α-Al<sub>2</sub>O<sub>3</sub>, substitutional Cd on the Al site (Cd<sub>Al</sub>), BTE-RTA, T = 300 K, q = -1, n<sub>def</sub> = 1e20 cm⁻³, carrier-phonon scattering not included / HSE06 (partly with r²SCAN force constants) + T-matrix and Boltzmann transport (remark: the same calculation in r2SCAN missed its lab check on dopants that give free carriers; the defect's scattering is probably a little low; may not be converged in the phonon mesh) / phonon frequency (below which 50% of the heat is carried) 5.2 THz / phonon mean free path (below which 50% of the heat is carried) 33 nm
amorphous InGaZnO4 of low density (5.24 g/cm³), O atom (bonded to 1 In and 2 Ga at 1.84 to 2.30 Å), defect-free, quenched sample 8 / r²SCAN (remark: such values missed their lab check; a learned potential made the glass) / quadrupole coupling C_Q of ¹⁷O 5.10 MHz / field-gradient asymmetry η 0.38
gas-phase reaction MoOBr3 + NH3 → MoOBr2(NH2) + HBr / ωB97M(2)//PBE0-D3(BJ) (remark: not checked against measurements) / reaction enthalpy at 298 K 50.2 kJ/mol
bcc Mo(110)/fcc Ir(111) interface, bottom-to-top order, 14:15 surface-cell match, maximum strain 1.1%, 11° twist between close-packed rows of successive crystals / r²SCAN (remark: an idealized interface) / net Bader charge per area of the lower Mo 4.9 e/nm² / net Bader charge per area of the upper Ir -4.9 e/nm²
reaction Al(CH3CH(CH2)CH3)3* → Al(CH3CH(CH2)CH3)2* + CH3CH(CH2)CH3* on Al-terminated θ-CuAl2(001) precovered with 1.6 CH3CH(CH2)CH3 per nm², periodic surface cell of 1.83 square nanometres / harmonic transition-state theory on r²SCAN+rVV10//rev-vdW-DF2 (remark: the same calculation in rev-vdW-DF2 missed its lab check on clean surfaces' barriers; the layer rearranges into a lower form than its reference; an adsorbed state may be short-lived; it may split as it lands; counts from the reactant's rearranged layer; the top may be too high, as its layer is in a higher form than the reactant's; no saddle, as the path falls straight to the products; may be too fast, as any rise to the separated fragments isn't counted) / log10 of the forward rate constant in s⁻¹ (200 °C) 9.6 / log10 of the forward rate constant in s⁻¹ (300 °C) 10.0 / log10 of the forward rate constant in s⁻¹ (400 °C) 10.3
Nb at the Σ13 symmetric tilt grain boundary of bcc Mo with boundary plane (510) and tilt axis [001], Mo-site substitution, d = 3.0 Å from the GB plane, GB area per solute 0.76 nm² / r²SCAN (remark: this method missed its lab check) / segregation energy from a substitutional site in bulk Mo (negative if bound) 0.15 eV
the gas-phase dissociative electron attachment e⁻ + Ru(CO)4(PMe3) → Ru(CO)3(PMe3)⁻ + CO / ωB97M-V//ωB97X-D3(BJ) (remark: not checked against measurements) / thermochemical threshold energy at 0 K 0.32 eV
polar orthorhombic (Pca21) HfO2 with Ti on 3.12% of the cation sites, stress-free, one quasi-random Hf31TiO64 cell / r²SCAN+rVV10 / mean Born effective charge of Ti 5.16 e / mean Born effective charge of Hf 5.22 e / mean Born effective charge of O -2.61 e
Ag (fcc) Σ=3 asymmetric tilt boundary, GB planes (441)/(225), rotation axis [1-10] / r²SCAN (remark: not checked against measurements) / work of separation 1.91 J/m²
amorphous In-Zn-O with In:Zn = 1:2, O atom (bonded to 2 In and 2 Zn; 3.27 Å from the defect) at interstitial H (charge +1; as a hydroxyl; nearest metals Zn at 2.3 Å, In at 2.6 Å, In at 2.8 Å, In at 2.9 Å and Zn at 3.2 Å) / r²SCAN (remark: not checked against measurements; a learned potential made the glass; without the cell's charged background, about 0.2 eV higher per unit of positive charge; with the core hole its sign may differ) / initial-state O 1s binding-energy shift (relative to its element's mean in the defect-free film) 0.13 eV / initial-state O 1s binding-energy shift (relative to the same atom without the defect) 0.00 eV
InAs [P6<sub>3</sub>mc], I<sub>1</sub> stacking fault on (0001), periodic images 53 Å apart / HSE06 on r²SCAN geometries / theoretical band gap without the fault 0.395 eV
gas-phase dissociative electron attachment e⁻ + CoCp(NH3) → Co(NH3)⁻ (as loosely held pieces) + Cp / ωB97M-V//ωB97X-D3(BJ) (remark: not checked against measurements) / thermochemical threshold energy at 0 K 3.14 eV
w-GaN:Gd with Gd at 4.17% of cation sites, zero pressure, one Ga<sub>46</sub>Gd<sub>2</sub>N<sub>48</sub> SQS / r²SCAN+rVV10 / mean Bader charge of Ga 1.66 e / mean Bader charge of Gd 1.90 e / mean Bader charge of N -1.67 e
gas-phase reaction AlMe2(OiPr) → AlMe2 + OiPr / ωB97M-V//PBE0-D3(BJ) (remark: not checked against measurements) / bond dissociation enthalpy at 298 K 499.0 kJ/mol / Gibbs energy of reaction at 298 K and 1 bar 448 kJ/mol / Gibbs energy of reaction at 500 K and 1 bar 410 kJ/mol / Gibbs energy of reaction at 700 K and 1 bar 373 kJ/mol
N impurity at the hcp Ru (10-12)[1-210] symmetric tilt GB, 1.46 at/nm² of solute / PBEsol (remark: the same calculation in r2SCAN missed its lab check) / segregation energy from its most stable site in bulk Ru (negative if bound) (most stable site) -1.06 eV
C14 Laves phase Cu<sub>3</sub>Mg<sub>2</sub>Si, r²SCAN geometry / LAK / product ρλ of resistivity and mean free path (constant mean free path, along a) 20.6 ×10⁻¹⁶ Ω m² / product ρλ of resistivity and mean free path (constant mean free path, along c) 9.29 ×10⁻¹⁶ Ω m² / product ρλ of resistivity and mean free path (constant mean free path, from the conductivity's mean over directions) 14.6 ×10⁻¹⁶ Ω m²